Calculations on rhombohedral Zn3In3N4 (R3m, #160) with r²SCAN yield a mean atomic volume of 16.2 Å³/atom.
With r2SCAN+U, we obtain for monoclinic Bi4Fe8O19 (P2/m, #10) a ΔHf of -1.52 eV/atom.
With r²SCAN, we obtain for rhombohedral RhCu9Al8 (R-3m, #166) a ΔHf of -0.30 eV/atom.
Calculations on the rhombohedral ScCuSb(01-18) surface (R3m, #160) with r²SCAN yield a surface energy per unit area of 1.17 J/m^2.
Calculations on a neutral silver monovacancy in orthorhombic AgHgCd2InTeS4 (C222_1, #20) (Ag-rich conditions) with r2SCAN+rVV10 yield a formation energy E_f of 1.03 eV.
With r²SCAN, we obtain for the tetragonal Fe2Co(213) surface (I4/mmm, #139) a workfunction of 4.14 eV.
With the study of doping limits (r2SCAN, against HSE06's band edges), we obtain for monoclinic gallia an n-type pinning energy below the CBM of -0.83 eV.
Calculations on rhombohedral Ti2Mo2Ru (R-3m, #166) with r2SCAN with the RPA's correction yield an average vacancy-set energy with RPA correction of 3.35 eV.
With HSEsol, we obtain for monoclinic Cs24Th11PoSe36 (Cm, #8) a D_calc of 5.50 g/cc and a decomposition energy (negative if stable) of 5 meV per atom.
With HSE06, we obtain for rhombohedral Li4MgZr3N6 (R-3m, #166) a theoretical electronic band gap of 2.47 eV.
With HSE06, we obtain for orthorhombic ordered GaSe0.5S0.5 (Pmn2_1, #31) a theoretical minimum direct band gap of 2.73 eV.
With r²SCAN, we obtain for tetragonal SmCo2P2 (P4/nmm, #129) (remark: 4f moments left out; the magnetic order is undecided) a largest local moment of 0.81 μ_B, a net magnetization of 0.12 T, a spin polarization ratio at the Fermi energy (absolute value) of 4 % and an energy advantage of parallel spin alignment over the best alternative arrangement of 2 meV per magnetic atom.
Calculations on Ac2Zr2O7 (Fd-3m) with HSE06 yield a mean atomic volume of 15.0 Å³/atom.
With r2SCAN+rVV10, we obtain for monoclinic AgBe4Au7O16 (C2/m, #12) a D_calc of 8.77 g/cc, a decomposition energy (negative if stable) of 22 meV per atom and an energy of cohesion of 4.23 eV/atom.
With r²SCAN, we obtain for orthorhombic LiCaAlN2 (Pmc2_1, #26) a ΔHf of -1.11 eV/atom.
Calculations on tetragonal NaNb9W4Se2 (P4/mmm, #123) with r²SCAN yield a shear modulus G of 39 GPa and an elastic modulus (E) of 107 GPa.
Calculations on cubic Ti6WN8 (Fm-3m, #225) with r²SCAN yield a net spin moment of 0.00 μ_B/atom.
With vdW-DF-cx, we obtain for Ba2CuP2 (C2/m) a ΔHf of -0.88 eV/atom.
With HSE06, we obtain for HgMoTe2 (P63/mmc) a theoretical minimum direct band gap of 1.12 eV.
With r²SCAN, we obtain for hexagonal ThHfMoRe3 (P6_3mc, #186) (spin-paired calculation) a mean atomic volume of 18.8 Å³/atom.
With HSE06+D3, we obtain for trigonal Bi3Al3W2S13 (P312, #149) a theoretical electronic band gap of 1.34 eV.
Calculations on the tetragonal Li2SrRuSi(001) surface (P4/nmm, #129) with learned potential, on a structure that it relaxed and DFT didn't yield a H adsorption energy from a machine-learned potential (geometry optimized with that potential, not DFT) of -0.66 eV.
Calculations on monoclinic Rb3Zr2I7 (C2/c, #15) with r2SCAN+rVV10 yield a bulk modulus K of 16 GPa.
With r²SCAN, we obtain for the cubic samarium digermanate(111) surface (Fd-3m, #227) (remark: may be polar) a surface energy per unit area of 1.56 J/m^2.
With r²SCAN, we obtain for rhombohedral Zr6Ru6OsAl (R-3, #148) a shear modulus G of 97 GPa and an elastic modulus (E) of 249 GPa.
With r²SCAN, we obtain for orthorhombic CuGeSi3As3 (Pmn2_1, #31) a ΔHf of -0.02 eV/atom.
With r²SCAN, we obtain for a neutral tantalum monovacancy in rhombohedral ordered LiTa0.5Nb0.5O3 (R3, #146) (Ta-rich conditions) a formation energy E_f of 14.60 eV.
Calculations on the tetragonal Ti7Al13(113) surface (P4/mmm, #123) with r²SCAN yield a surface energy per unit area of 1.58 J/m^2.
Calculations on CdBe2S3 (Cmc21) with r²SCAN yield a ΔHf of -1.06 eV/atom.
With r2SCAN, quasi-harmonic to first order, we obtain for TaW2Pd (P4/nmm) a mean linear thermal expansion coefficient at 300 K from r2SCAN of 5.7 ×10⁻⁶ K⁻¹, a r²SCAN mean coefficient of linear thermal expansion (CLTE) between 300 and 1000 K of 5.9 ×10⁻⁶ K⁻¹, a thermodynamic Gruneisen parameter γth at T = 300 K from the r2SCAN meta-GGA of 1.79, a r2SCAN thermal pressure coefficient at 300 K of 4.43 MPa/K, a coefficient of thermal expansion αa in the a direction at 300 K calculated with r2SCAN of 4.3 ×10⁻⁶ K⁻¹ and a coefficient of thermal expansion αb in the b direction at 300 K calculated with r2SCAN of 4.3 ×10⁻⁶ K⁻¹.
With r²SCAN, we obtain for monoclinic Tb2MoSi2 (C2/m, #12) a ΔHf of -0.68 eV/atom.
With r2SCAN+rVV10, we obtain for monoclinic HfTa2O3(PO4)2F2 (Pc, #7) a bulk modulus K of 49 GPa.